Ag3VO4 in C2/c by B3LYP → formation energy -1.33 eV per atom
lorandite (TlAsS₂) by DFT (PBE) → formation energy -0.28 eV per atom